orthorhombic TaNi3 / DFT (LDA) / computed band gap: 0.00 eV
Cs2ZrI6(111) surface (Fm-3m, No. 225), 6.7 Å film / SCAN / electron affinity: 3.64 eV
SnSiO4(100) surface (I-4, No. 82), 5.3 Å film / PBE+D3(BJ) / electron affinity: 5.33 eV
low cristobalite (SiO2), (001) surface plane, 15.5 Å film / DFT-r2SCAN (remark: doubtful: it includes the strain energy of another functional's geometry) / surface energy: 2.26 J/m2 [experiment: SiO2 (amorphous): mean surface energy 0.259 J/m² (296 K, heat of solution)]
GeSSe (P3m1, No. 156), atomically thin sheet, 2 layers / TPSS (remark: doubtful) / ionization potential: 6.03 eV
GeSi4C4Sn (P3m1, No. 156), neutral V_C (site 3 of 4), 30-atom cell, from the pure elements / DFT-r2SCAN / formation energy: 2.85 eV
B3N2P (P3m1, No. 156) / PET-OMat-S (machine-learned potential) / bulk modulus: 249 GPa
Sc2InAl3N6 (P31m, No. 157) / DFT (LDA) / computed smallest direct gap: 3.001 eV
PdSeO4 (C2/c, No. 15), Ag_Pd, 16.7% Ag / DFT-PBEsol / net spin moment of the cell: 0.999 μB / largest spin moment on one atom: 0.378 μB
wurtzite GaP (P63mc), (11-20) surface, 5.7 Å film / SevenNet-0 (machine-learned potential) / surface energy: 0.65 J/m2 [experiment: GaP (zinc-blende, F-43m): surface energy 1.9 J/m² ((110) face)]
AlB2-type ThAl2(11-20) surface, 11.0 Å film / BLYP / work function: 3.68 eV
Hf3ZrPt4Ge4 (P-43m, No. 215) / PET-OMat-S (machine-learned potential) / volume: 19.7 Å³/atom
In2Al3As4Sb (R3m), (11-20) surface, 4.3 Å film / DFT-PBE / ionization potential: 5.32 eV
SnGeSi14 (Cm, No. 8) / DFT-r2SCAN / volume: 21.0 Å³/atom
Ba3ZnP2S (P4/mmm), (110) surface, 16.5 Å film / DFT-PBEsol / electron affinity: 2.27 eV
HfSeTe (P3m1, No. 156), atomically thin sheet, 4 layers / PBE+D3(BJ) / density of states within about 0.2 eV of the Fermi level: 0.220 states/eV per atom
AuInSn (I4mm), (110) surface, 4.7 Å film / DFT-PBE / work function: 4.23 eV
PtS2 (P-3m1), sheet, 2 layers / MACE-MPA-0+D3(BJ) (machine-learned potential) / cleavage energy: 0.62 J/m2
AgAu (R-3m), In substituting for Ag, 1 in 16 / r2SCAN+D4 / density of states within about 0.4 eV of the Fermi level: 0.270 states/eV per atom
MgZnO2(11-20) surface (R3m, No. 160), 4.9 Å film / PBE+D3(BJ) / ionization potential: 5.53 eV
Hf3Ge4Si2 (C222, No. 21) / SCAN / density of states within about 0.4 eV of the Fermi level: 0.343 states/eV per atom
Sb4Se5S (Pmn21, No. 31) / PBE+D3(BJ) / formation energy: -0.28 eV/atom
Zr3TaC4 (Pm-3m, No. 221) / DFT-PBE (remark: doubtful: it includes the strain energy of another functional's geometry) / energy of mixing from TaC and ZrC in the Fm-3m structure: -14.67 meV/atom
Pd2PtNi3Ge2Si (Pm, No. 6) / DFT-PBEsol / formation energy: -0.50 eV/atom
CrB-type CaSi(001) surface, 13.5 Å film / DFT-r2SCAN (remark: doubtful: it includes the strain energy of another functional's geometry) / surface energy: 0.76 J/m2
PbSn4Se5(100) surface (I4/mmm, No. 139), 8.5 Å film / DFT-PBEsol / electron affinity: 3.87 eV
Ni2Pt2GeSi3 (Pm, No. 6) / PET-OMat-S (machine-learned potential) / formation energy: -0.50 eV/atom
alpha-CsSO2F(010) surface, 12.6 Å film / DFT-PBEsol / mean distance to the nearest neighbour: 1.855 Å / distance between the film's outermost nuclei: 11.68 Å / shortest distance between two atoms: 1.468 Å
Fe2Co3Al(110) surface (P4/mmm, No. 123), 8.1 Å film / DFT-PBE (remark: doubtful) / density of states within about 0.2 eV of the Fermi level: 0.622 states/eV per atom / spin polarisation near the Fermi level: -30.53 %
AlCu(110) surface (P4/mmm, No. 123), 6.0 Å film / DFT-PBEsol / work function: 4.51 eV
Ge3N4 (I-43d), Bi substituting for Ge, 1 in 12 / PBE0 / computed widest gap near the Fermi level: 0.813 eV / computed gap between filled and empty levels: 0.000 eV
antifluorite Mg2Ge, In_Ge, 1 in 16 / PET-MAD-S 1.6 (machine-learned potential) / substitution energy: 1.13 eV